{"compound": "CaAuSb", "space_group": "P6₃mc, hexagonal", "method": "LDA", "remark": "without LO-TO splitting", "highest zone-center phonon [cm⁻¹]": 224}